Cl-terminated Si(111) (one Cl per surface Si atom), recoil ejection of Cl from the surface, kick 25° from the outward normal at a random open azimuth to the Cl atom, which has 1 Cl-Si bond to the surface and is outermost, 1.15 nm² cell at 0 K
functional: HSE06 on r2SCAN geometries
remark: the same calculation in r2SCAN missed its lab check on differences between elements' cohesive energies
vertical dissociation energy for removing a neutral chlorine atom at fixed geometry: 3.99 eV